Calculated properties

Formula; Symmetry; System; Method; Hole deformation potential Ξ_h [eV]
GaAl2Sb3; Cc; -; strained cells' levels (r2SCAN, without spin-orbit coupling); 2.8
BCTSe; Ama2; -; strained cells' levels (r2SCAN, without spin-orbit coupling); 1.4
KPb4LaSe6; I4_1/amd; temperature: 600, bands: hse06, carriers: holes, doping: 19; strained cells' levels (r2SCAN, without spin-orbit coupling); 2.2
Pt4SnGe3Te4; R3; temperature: 300, bands: hse06, carriers: holes, doping: 19; strained cells' levels (r2SCAN, without spin-orbit coupling); 2.3
Ag4WO5; I-4; temperature: 600, bands: hse06, carriers: holes, doping: 19; strained cells' levels (r2SCAN, without spin-orbit coupling); 3.0
KAg3Sn4Ge3Si3As12; R3; temperature: 300, bands: hse06, carriers: holes, doping: 19; strained cells' levels (r2SCAN, without spin-orbit coupling); 0.7
RuP4; C2/c; temperature: 600, bands: hse06, carriers: holes, doping: 19; strained cells' levels (r2SCAN, without spin-orbit coupling); 2.5
Na2SrCaHg2Bi2; I-42d; temperature: 300, bands: hse06, carriers: holes, doping: 19; strained cells' levels (r2SCAN, without spin-orbit coupling); 1.5